According to ωB97X-D3(BJ), gaseous TaF4(OtBu) (name: (tert-butoxo)tetrafluorotantalum) has a largest F–Ta–O bond angle of 113 degrees.